First-principles data

We ran DD-PBE0 on r2SCAN geometries on an extra Al atom in amorphous MgAl2O4 (charge +3, mean over cells) (remark: not checked against measurements; a learned potential made the glass; a lower path may be missing) and found that its barrier to migrate 10 Å from its lowest site is 3.21 eV.
We ran HSE06 on r2SCAN geometries on an added Ag atom in a-La2Si2O7 (charge q = 0, average of all cells) (remark: not checked against measurements; a learned potential made the glass) and found that its barrier to migrate 10 Å from its lowest site is 1.89 eV.
We ran DD-PBE0 on r2SCAN geometries on a single interstitial Mg atom in a-SiOCN:H with 11% H (charge q = 0, average of all cells) (remark: not checked against measurements; the glass is a bond-switching model; a lower path may be missing) and found that its barrier to migrate 10 Å from its lowest site is 2.32 eV.
We ran r2SCAN+rVV10 on r2SCAN geometries on an extra Co atom in amorphous Si4O5N2 (charge 0, mean over cells) (remark: not checked against measurements; a learned potential made the glass; charge or spin leaves the guest in some cells; an electronic state is unsure; a lower path may be missing) and found that its barrier to migrate 10 Å from its lowest site is 2.17 eV.